{"compound": "Mg2VI6", "space_group": "P-1", "method": "r²SCAN+D3(BJ)-ATM", "largest single-site spin moment (m_max) [μB]": 2.796}
{"compound": "Cu6 La1 Ni6", "space_group": "C2/m", "system": "Co_Ni defect (12-fold site), 1 in 12", "method": "TM", "remark": "doubtful: it includes the strain energy of another functional's geometry", "substitutional energy [eV]": 0.5}
{"compound": "(110) Al1 Co3 surface", "space_group": "Fm-3m", "system": "7.9 Å film", "method": "HISS", "work function φ [eV]": 4.4}
{"compound": "Ag1 Al1", "space_group": "Fd-3m", "method": "HSE06", "average DOS within approximately ±0.4 eV of the Fermi level [states/eV per atom]": 0.315}
{"compound": "Ca4 N2 Pd1", "space_group": "Cmcm", "system": "Ba_Ca defect (4-fold site), 1 in 16", "method": "r2SCAN", "substitutional energy [eV]": 0.7}
{"compound": "Cd3 Hg1 Se2 Te2", "space_group": "Amm2", "system": "P_Te defect, 1 in 8", "method": "vdW-DF2", "remark": "doubtful: it includes the strain energy of another functional's geometry", "substitutional energy [eV]": 1.3}
{"compound": "Al1 Co7", "space_group": "Fm-3m", "system": "neutral Al_Co defect (next to 12 Co), 32-atom cell", "method": "LDA", "remark": "doubtful", "net spin magnetisation per cell [μB]": 34.98}
{"compound": "Y2Si2O7", "space_group": "P21/m", "system": "Bi substituting for Si (site 1 of 2), 1 in 8", "method": "r²SCAN+rVV10", "theoretical largest spacing between adjacent energy levels near the Fermi level [eV]": 3.618, "theoretical energy separation between the highest filled and lowest empty states [eV]": 0.999}
{"compound": "(010) Al1 Hg2 K1 S4 surface", "space_group": "I222", "system": "11.2 Å film", "method": "HSE06", "EA [eV]": 3.9}
{"compound": "(100) N3 O2 Zr8 surface", "space_group": "C2/m", "system": "15.6 Å film", "method": "WC", "theoretical bandgap energy [eV]": 0.0}
{"compound": "(10-10) Fe1 K1 Mo2 O8 surface", "space_group": "P-3m1", "system": "14.8 Å film", "method": "r²SCAN+rVV10", "remark": "doubtful: it includes the strain energy of another functional's geometry", "surface energy γ [J/m2]": 1.8}
{"compound": "(010) O5 Sr2 Zn3 surface", "space_group": "Immm", "system": "8.4 Å film", "method": "HSE06", "theoretical bandgap energy [eV]": 2.9}
{"compound": "(11-20) F3 Ni1 surface", "space_group": "R-3", "system": "7.2 Å film", "method": "HSE06", "IP [eV]": 10.3}
{"compound": "Ti3VCN3", "space_group": "R3m", "method": "HSEsol", "average DOS within approximately ±0.2 eV of the Fermi level [states/eV per atom]": 0.315}
{"compound": "MgLa2Zn", "space_group": "Fm-3m", "system": "neutral Mg vacancy, 32-atom cell, from the pure elements", "method": "PBEsol", "ΔEf [eV]": 0.6}
{"compound": "ringwoodite (Mg2SiO4)", "system": "Te_Si defect, 1 in 8", "method": "mBEEF", "remark": "doubtful: it includes the strain energy of another functional's geometry", "substitutional energy [eV]": 7.1}